formula	space group	method	remark	net magnetic moment μ [μ_B/atom]
Sr2TiMnO6	P4/mmm	r²SCAN	not the ground state	0.31